Simulation summary

Crystal  Space group  System  Method  Remark  Result
Rh2Pt5  C2/m  (001) surface, 18.2 Å film  r2SCAN  -  surface formation energy 2.23 J m-2
MgZrSe2  P63/mmc  -  SevenNet-l3i5+D3(BJ) (machine-learned potential)  -  c44 45.54 GPa; Hill-averaged Poisson ratio 0.296; longitudinal wave speed c_L in a polycrystal 5.134 km/s; shear sound speed (polycrystalline) 2.765 km/s; θ_D from the mean sound velocity 337.9 K
RbNaS  P4/nmm  (100) surface, 7.0 Å film  HSE06  -  computed lowest direct band-gap energy E_dir 2.582 eV
monoclinic AmI₂  P2₁/c  -  HSE06  -  largest local spin magnetic moment μ_spin 6.721 μB
TiV2WN2  Imm2  (010) surface, 4.2 Å film  v2-sregTM  -  computed E_g 0.00 eV
trigonal Li₂TiF₆  P-31m  point defect V_Li⁰, supercell size: 27 atoms  r2SCAN  -  computed width of the largest electronic gap close to E_F 4.980 eV; computed gap between the highest occupied and lowest unoccupied levels 0.000 eV
orthorhombic Ti₅Ta₅Si₆  Amm2  point defect V_Ti⁰ (8-fold site), supercell size: 32 atoms  r2SCAN+SOC  -  D(E) averaged from about 0.4 eV below to about 0.4 eV above E_F 0.656 states/eV per atom
Ga2SeS  Imm2  sheet, 2 layers  r2SCAN  doubtful  effective mass of electrons 0.37 m₀
monoclinic Ga₃Al₃P₄As₂  Pm  point defect V_Al⁰ (site 3 of 3), 24-atom host supercell, chemical potentials taken from the elemental phases  MS1  doubtful: it includes the strain energy of another functional's geometry  E_f 4.92 eV
trigonal InSnCrF₆  P3  free-standing 2D crystal, 2-layer stack  rev-vdW-DF2  -  largest local spin magnetic moment μ_spin 2.815 μB
MgScSe2  P-3m1  -  OFR2  -  D(E) averaged from about 0.4 eV below to about 0.4 eV above E_F 0.365 states/eV per atom
trirutile Ta₂VO₆  -  point defect Cu_V, 1-in-4 replacement  r2SCAN  not the ground state  computed width of the largest electronic gap close to E_F 0.480 eV; computed gap between the highest occupied and lowest unoccupied levels 0.000 eV